According to RPBE on rescaled r²SCAN geometries, a freestanding 1.78-nm-thick (111)-oriented thin film of cubic Ir (iridium) (space group Fm-3m) (slab of 8 atomic layers, ordered H adlayer (7.8 atoms/nm²) on the top surface, 300 K, transport along [1-21]) (remark: not checked against measurements) has a ballistic conductance per width of 33.1 G₀/nm, a ballistic conductance per cross-sectional area of 1.43 ×10¹⁵ S/m², a ratio to the bulk's ballistic conductance per area of 0.723, a ratio to the bulk's conductivity (at the same constant relaxation time) of 0.569 and a ratio to the clean film's ballistic conductance (along the same crystal direction) of 0.872.

According to PBEsol on rescaled r²SCAN geometries, a freestanding 1.41-nm-thick (110)-oriented thin film of tetragonal CuAl2 (copper dialuminide) (space group I4/mcm) (13 atomic planes thick, aluminum outermost on each side, initially 1.35 Å from the aluminum plane beneath, conduction along [001] at 300 K) (remark: not checked against measurements) has a ballistic conductance per width of 14.2 G₀/nm, a ballistic conductance per cross-sectional area of 0.777 ×10¹⁵ S/m², a ratio to the bulk's ballistic conductance per area of 0.680 and a ratio to the bulk's conductivity (at the same constant relaxation time) of 0.510.

According to PBEsol on rescaled r²SCAN geometries, a freestanding 0.68-nm-thick (112)-oriented thin film of tetragonal NbAs (niobium arsenide) (space group I41md) (asymmetric slab of 6 atomic layers, Nb-terminated top surface, T = 300 K, transport along [1-10]) (remark: not checked against measurements; functionals differ widely on its moments) has a ballistic conductance per width of 3.56 G₀/nm, a ballistic conductance per cross-sectional area of 0.409 ×10¹⁵ S/m², a ratio to the bulk's ballistic conductance per area of 6.65, a ratio to the bulk's conductivity (at the same constant relaxation time) of 2.21 and a share of the ballistic conductance in the majority spin channel of 51 %.

At the DFT (r2SCAN) level, a freestanding 1.07-nm-thick (001)-oriented thin film of orthorhombic TiSi2 (titanium disilicide) (space group Fddd) (axes chosen so that a < b < c, 5-atomic-layer slab, ordered hydrogen overlayer on the upper surface, coverage 5.1 atoms nm⁻², 300 K, current in the [100] direction) (remark: not checked against measurements) shows a ballistic conductance per width (Fermi level shifted by -0.2 eV) of 6.98 G₀/nm, a ballistic conductance per width (Fermi level shifted by -0.1 eV) of 6.58 G₀/nm, a ballistic conductance per width (Fermi level shifted by +0.1 eV) of 5.95 G₀/nm and a ballistic conductance per width (Fermi level shifted by +0.2 eV) of 7.09 G₀/nm.

According to RPBE on rescaled r²SCAN geometries, a freestanding 0.44-nm-thick (100)-oriented thin film of cubic CoSi2 (cobalt disilicide) (space group Fm-3m) (3-atomic-layer slab, Si termination on both surfaces, 300 K, current ∥ [011]) (remark: not checked against measurements) has a ballistic conductance per width (Fermi level shifted by -0.2 eV) of 7.29 G₀/nm, a ballistic conductance per width (Fermi level shifted by -0.1 eV) of 7.73 G₀/nm, a ballistic conductance per width (Fermi level shifted by +0.1 eV) of 7.77 G₀/nm and a ballistic conductance per width (Fermi level shifted by +0.2 eV) of 7.96 G₀/nm.

At the DFT (r2SCAN) level, a freestanding 1.17-nm-thick (001)-oriented thin film of tetragonal MoSi2 (molybdenum disilicide) (space group I4/mmm) (slab of 9 atomic planes cleaved to leave Si 1.29 Å above the underlying Mo plane on each face, conduction along [110] at 300 K) (remark: not checked against measurements) shows a ballistic conductance per width (Fermi level shifted by -0.2 eV) of 6.19 G₀/nm, a ballistic conductance per width (Fermi level shifted by -0.1 eV) of 3.38 G₀/nm, a ballistic conductance per width (Fermi level shifted by +0.1 eV) of 4.61 G₀/nm and a ballistic conductance per width (Fermi level shifted by +0.2 eV) of 5.29 G₀/nm.

At the RPBE on rescaled r²SCAN geometries level, a freestanding 2.28-nm-thick (111)-oriented thin film of cubic Mo (molybdenum) (space group Im-3m) (25 atomic layers thick, [10-1] transport direction, T = 300 K) (remark: not checked against measurements) shows a ballistic conductance per width (Fermi level shifted by -0.2 eV) of 16.7 G₀/nm, a ballistic conductance per width (Fermi level shifted by -0.1 eV) of 14.9 G₀/nm, a ballistic conductance per width (Fermi level shifted by +0.1 eV) of 14.9 G₀/nm and a ballistic conductance per width (Fermi level shifted by +0.2 eV) of 14.8 G₀/nm.

According to PBEsol + non-self-consistent spin-orbit coupling on rescaled r²SCAN geometries, a freestanding 1.91-nm-thick (110)-oriented thin film of cubic IrAl (space group Pm-3m) (9 atomic layers thick, [1-10] transport direction, T = 300 K) (remark: not checked against measurements) has a ballistic conductance per width (Fermi level shifted by -0.2 eV) of 6.88 G₀/nm, a ballistic conductance per width (Fermi level shifted by -0.1 eV) of 6.30 G₀/nm, a ballistic conductance per width (Fermi level shifted by +0.1 eV) of 6.23 G₀/nm and a ballistic conductance per width (Fermi level shifted by +0.2 eV) of 6.59 G₀/nm.

According to PBEsol on rescaled r²SCAN geometries, a freestanding 0.71-nm-thick (111)-oriented thin film of cubic Al3Sc (scandium trialuminide) (space group Pm-3m) (slab of 3 atomic layers, ordered H adlayer (3.5 atoms/nm²) on the top surface, 300 K, transport along [10-1]) (remark: not checked against measurements) has a ballistic conductance per width (Fermi level shifted by -0.2 eV) of 3.93 G₀/nm, a ballistic conductance per width (Fermi level shifted by -0.1 eV) of 3.32 G₀/nm, a ballistic conductance per width (Fermi level shifted by +0.1 eV) of 3.51 G₀/nm and a ballistic conductance per width (Fermi level shifted by +0.2 eV) of 4.42 G₀/nm.

According to RPBE on rescaled r²SCAN geometries, a freestanding 1.08-nm-thick (111)-oriented thin film of cubic RhSi (rhodium silicide) (space group P213) (asymmetric slab of 16 atomic layers, Rh-terminated top surface cut 0.81 Å above the next Si layer, T = 300 K, transport along [1-21]) (remark: not checked against measurements) has a ballistic conductance per width (Fermi level shifted by -0.2 eV) of 2.85 G₀/nm, a ballistic conductance per width (Fermi level shifted by -0.1 eV) of 3.14 G₀/nm, a ballistic conductance per width (Fermi level shifted by +0.1 eV) of 1.78 G₀/nm and a ballistic conductance per width (Fermi level shifted by +0.2 eV) of 1.14 G₀/nm.

At the DFT (r2SCAN) level, a freestanding 1.15-nm-thick (100)-oriented thin film of cubic ZrN (zirconium mononitride) (space group Fm-3m) (5 atomic layers thick, [011] transport direction, T = 300 K) (remark: not checked against measurements) shows a ballistic conductance per width (Fermi level shifted by -0.2 eV) of 14.4 G₀/nm, a ballistic conductance per width (Fermi level shifted by -0.1 eV) of 14.9 G₀/nm, a ballistic conductance per width (Fermi level shifted by +0.1 eV) of 15.3 G₀/nm and a ballistic conductance per width (Fermi level shifted by +0.2 eV) of 15.1 G₀/nm.

According to RPBE on rescaled r²SCAN geometries, a freestanding 1.16-nm-thick (110)-oriented thin film of cubic Ag (elemental silver) (space group Fm-3m) (8 atomic layers thick, [1-10] transport direction, T = 300 K) (remark: not checked against measurements) has a ballistic conductance per width (Fermi level shifted by -0.2 eV) of 13.2 G₀/nm, a ballistic conductance per width (Fermi level shifted by -0.1 eV) of 13.6 G₀/nm, a ballistic conductance per width (Fermi level shifted by +0.1 eV) of 13.9 G₀/nm and a ballistic conductance per width (Fermi level shifted by +0.2 eV) of 13.9 G₀/nm.

At the PBEsol on rescaled r²SCAN geometries level, a freestanding 0.63-nm-thick (110)-oriented thin film of cubic RuAl (ruthenium aluminide) (space group Pm-3m) (slab of 3 atomic layers, ordered O adlayer (7.9 atoms/nm²) on the top surface, 300 K, transport along [1-10]) (remark: not checked against measurements; functionals differ widely on its moments) shows a ballistic conductance per width (Fermi level shifted by -0.2 eV) of 6.64 G₀/nm, a ballistic conductance per width (Fermi level shifted by -0.1 eV) of 6.91 G₀/nm, a ballistic conductance per width (Fermi level shifted by +0.1 eV) of 6.25 G₀/nm and a ballistic conductance per width (Fermi level shifted by +0.2 eV) of 5.47 G₀/nm.

At the RPBE on rescaled r²SCAN geometries level, a freestanding 0.99-nm-thick (001)-oriented thin film of orthorhombic Ru2Si (space group Pnma) (slab of 16 atomic planes cleaved to leave Si 0.24 Å above the underlying Ru plane on each face, conduction along [100] at 300 K) (remark: not checked against measurements) shows a ballistic conductance per width (Fermi level shifted by -0.2 eV) of 4.92 G₀/nm, a ballistic conductance per width (Fermi level shifted by -0.1 eV) of 5.20 G₀/nm, a ballistic conductance per width (Fermi level shifted by +0.1 eV) of 5.22 G₀/nm and a ballistic conductance per width (Fermi level shifted by +0.2 eV) of 5.32 G₀/nm.

At the PBEsol on rescaled r²SCAN geometries level, a free-standing 1.21 nm thick (110) film of Rh (space group Fm-3m) (9 atomic layers, with 9.8 O atoms/nm² adsorbed in an ordered layer on the top face, 300 K, current along [1-10]) (remark: not checked against measurements; functionals differ widely on its moments) shows a ballistic conductance per width (Fermi level shifted by -0.2 eV) of 22.2 G₀/nm, a ballistic conductance per width (Fermi level shifted by -0.1 eV) of 23.7 G₀/nm, a ballistic conductance per width (Fermi level shifted by +0.1 eV) of 24.6 G₀/nm and a ballistic conductance per width (Fermi level shifted by +0.2 eV) of 25.6 G₀/nm.

According to RPBE on rescaled PBEsol geometries, a freestanding 1.18-nm-thick (100)-oriented thin film of cubic Pt (platinum) (space group Fm-3m) (6 atomic layers thick, [001] transport direction, T = 300 K) (remark: not checked against measurements) has a ballistic conductance per width of 22.9 G₀/nm, a ballistic conductance per cross-sectional area of 1.48 ×10¹⁵ S/m², a ratio to the bulk's ballistic conductance per area of 0.720 and a ratio to the bulk's conductivity (at the same constant relaxation time) of 0.517.